NiBaSe₂O₈ (R3̄) by MS0 => formation energy per atom -1.41 eV atom⁻¹
Fe2TlS3 (Cmcm) by r2SCAN (remark: doubtful: it includes the strain energy of another functional's geometry) => formation energy per atom -0.32 eV atom⁻¹
Fe9O10 (P-1) by vdW-DF-C09 (remark: not the ground state; doubtful: it includes the strain energy of another functional's geometry) => formation energy per atom -1.17 eV atom⁻¹
Pb₂B₂SiO₇ (P4̄2₁m) by PBEsol => formation energy per atom -2.15 eV atom⁻¹
Ti5MoFe6 (Immm) by PBEsol => formation energy per atom -0.35 eV atom⁻¹
Ir3Pd (Pmmn) by PET-OMat-S (machine-learned potential) => formation energy per atom 0.18 eV atom⁻¹
Al₅GaCo₆ (Cmmm) by AM05 (remark: doubtful: it includes the strain energy of another functional's geometry) => formation energy per atom -0.59 eV atom⁻¹
TaAl₂LiO₆ (R3̄) by r2SCAN => formation energy per atom -3.05 eV atom⁻¹
V₂SnHf₂S₁₀ (P3̄m1) by rVV10 => formation energy per atom -1.11 eV atom⁻¹
Ni2Pd2SbAs (P4mm) by r2SCAN => formation energy per atom -0.27 eV atom⁻¹
SnCdSeTe (P3m1) by SCAN (remark: doubtful: it includes the strain energy of another functional's geometry) => formation energy per atom -0.29 eV atom⁻¹
Y₄La₄Ba (I4/mmm) by HSE06 => formation energy per atom 0.11 eV atom⁻¹